substitutional Ru on Sc sites at the Al3Sc(111)/TaN(0001) interface (WC-type TaN, N-terminated), one solute per 0.87 nm² of interface, lattice-matched at 1:4 surface cells with a 0° twist, mismatch strain of -1.6% and -1.6% taken up by TaN / DFT (r2SCAN) (remark: not checked against measurements; an idealized interface, with no sites tried inside the TaN; the conductor would break within itself first; the fracture surfaces are metastable) / substitutional-solute segregation energy to the Al3Sc fracture surface from bulk Al3Sc (negative for favorable segregation) -1.25 eV